DFT results

With rev-vdW-DF2, we obtain for orthorhombic germanium selenide (-2.4% biaxial strain in the (100) plane) (remark: doubtful) a shortest distance from Se to its first shell of neighbours of 2.588 Å and a longest distance from Se to its first shell of neighbours of 2.594 Å. Calculations on monoclinic Zn₂As₂O₇ (zinc pyroarsenate) (C2/m) with PBE yield a mean electron mass of 0.27 m_e. With PW91, we obtain for MgCdMnO3 (P3m1) (remark: doubtful: it includes the strain energy of another functional's geometry) an energy of formation of -1.72 eV/atom. With LDA, we obtain for orthorhombic Ba₂SnTiO₆ (Pmm2) an energy of formation of -3.03 eV/atom.